First-principles data

- VIr3/ZnO(10-10) stack: r2SCAN meta-GGA γ_int 2.29 J/m2
- Pm-3m LaMg(110) on P63/mmc PtSn(10-10): r2SCAN+rVV10 interfacial work of separation 2.71 J/m2, shortest nearest-neighbour distance across the interface 2.86 Å, contact potential Vc -1.13 eV
- CoSn(0001)/Ti2AlC(0001) interface: r2SCAN+rVV10 interfacial work of separation 4.98 J/m2, shortest nearest-neighbour distance across the interface 2.33 Å, contact potential Vc -0.07 eV
- Si0.125Ge0.875/Si0.875Sn0.125 on Si0.75Ge0.25(001): HSE06 + spin-orbit coupling CBO (Si0.875Sn0.125 relative to Si0.125Ge0.875) -0.361 eV, VBO (Si0.125Ge0.875 relative to Si0.875Sn0.125) 0.428 eV, calculated energy gap of Si0.125Ge0.875 0.654 eV, calculated energy gap of Si0.875Sn0.125 0.721 eV
- B6P(01-12)/cubic ZnS(110) interface: r2SCAN+rVV10 interfacial work of separation 1.83 J/m2, shortest nearest-neighbour distance across the interface 1.91 Å, potential step due to the interface dipole 0.45 eV
- HfIr3(100) on top of tetragonal BaTiO3(100): r2SCAN+rVV10 with HSE06 band edges (remark: this method failed a lab check: a barrier's change between two metals on one substrate) ΦBn 0.31 eV, ΦBp 2.98 eV
- Ag(100)/Ag3PO4(110) interface: r2SCAN+rVV10 shortest nearest-neighbour distance across the interface 2.34 Å, potential step due to the interface dipole -1.03 eV
- WC(11-20)/hexagonal C(0001) interface: r2SCAN+rVV10 interfacial work of separation 0.58 J/m2, shortest nearest-neighbour distance across the interface 2.61 Å, contact potential Vc 0.46 eV
- film of Lu2O3(100) on trigonal GeO2(10-11): r2SCAN+rVV10 with HSE06 band edges VBO (Lu2O3 relative to GeO2) 1.68 eV, CBO (Lu2O3 relative to GeO2) 1.97 eV
- Mo3Ga/Ga2AsP(110) stack: r2SCAN with HSE06 band edges (remark: this method failed its lab check) ΦBn 1.13 eV, ΦBp 0.68 eV
- film of AgAlS2(103) on CuGaSe2(103): r2SCAN+rVV10 with HSE06 band edges (remark: not checked against measurements) VBO (AgAlS2 relative to CuGaSe2) -1.28 eV, CBO (AgAlS2 relative to CuGaSe2) 0.55 eV
- InAs/AlAs0.125P0.1875Sb0.6875 heterostructure, (001) orientation, at the in-plane lattice constant of InAs: HSE06 + spin-orbit coupling CBO (AlAs0.125P0.1875Sb0.6875 relative to InAs) 1.006 eV, VBO (InAs relative to AlAs0.125P0.1875Sb0.6875) -0.067 eV, calculated energy gap of InAs 0.300 eV, calculated energy gap of AlAs0.125P0.1875Sb0.6875 1.239 eV
- NbSi2(11−21)/Ir(001) interface: r2SCAN+rVV10 (remark: this method failed its lab check) interfacial work of separation 5.22 J/m2, min(W_sep, 2γ_metal) 5.22 J/m2, contact angle 62 degrees
- InGaP (In content 18.75%)/GaAsP (P content 56.25%) heterostructure, (001) orientation, at the in-plane lattice constant of GaP: HSE06 + spin-orbit coupling CBO (GaAs0.4375P0.5625 relative to In0.1875Ga0.8125P) 0.038 eV, VBO (In0.1875Ga0.8125P relative to GaAs0.4375P0.5625) -0.261 eV, calculated energy gap of In0.1875Ga0.8125P 2.075 eV, calculated energy gap of GaAs0.4375P0.5625 1.851 eV
- C in place of Ge or Si at the interface of Si0.5Ge0.5 on Si(111), 1.95×10¹⁴ per cm²: r2SCAN meta-GGA (remark: the alloy is an ordered stand-in) interfacial segregation energy (Si bulk reference) -0.08 eV, interfacial segregation energy relative to bulk Si0.5Ge0.5 -0.13 eV, E(impurity in Si0.5Ge0.5) − E(impurity in Si) 0.05 eV, shift in band alignment of Si0.5Ge0.5 with respect to silicon -0.08 eV
- Fm-3m YH2(111) on C2/c Ta2O5(100): r2SCAN+rVV10 with HSE06 band edges (remark: this method failed a lab check: a barrier's change between two metals on one substrate) ΦBn 0.36 eV, ΦBp 4.32 eV
- ZrRu2/GaN(0001) stack: r2SCAN with HSE06 band edges (remark: this method failed its lab check) ΦBn 0.13 eV, ΦBp 3.02 eV
- tetragonal ZrO2(101)/Rh(111) interface: r2SCAN+rVV10 (remark: it rests on a soft mode; an idealized interface; this method failed its lab check) inverse interface capacitance (electronic and ionic response) 0.4 m²/F, ΔEOT in the static (relaxed-ion) limit 0.1 Å
- Er5Si3 on InAlAs2(110): r2SCAN with HSE06 band edges (remark: this method failed its lab check; 4f levels left out) ΦBn 0.03 eV, ΦBp 1.33 eV
- film of BP(100) on BiF3(010): r2SCAN+rVV10 with HSE06 band edges VBO (BP relative to BiF3) 4.70 eV
- Ga in place of Ge at the interface of NiGe(010) on Ge(001), 1.55×10¹⁴ per cm²: r2SCAN meta-GGA (remark: the Fermi level reaches a band edge; an idealized interface; this method failed its lab check) electron barrier change due to interface doping, ΦBn(doped) − ΦBn(clean) 0.01 eV
- amorphous In2O3 on monolayer WSe2: dielectric-dependent PBE0 (remark: a learned potential made the glass; this method failed its lab check) calculated gate dielectric bandgap 2.353 eV
- I4/mcm Mo5Si3(101) on R-3 ZnPdF6(01-12): r2SCAN+rVV10 (remark: this method failed a lab check: work of separation) interfacial work of separation 3.83 J/m2
- tetragonal GeO2(110)/Ag2GeS3(010) interface: r2SCAN+rVV10 interfacial work of separation 0.89 J/m2, shortest nearest-neighbour distance across the interface 1.86 Å, potential step due to the interface dipole 0.64 eV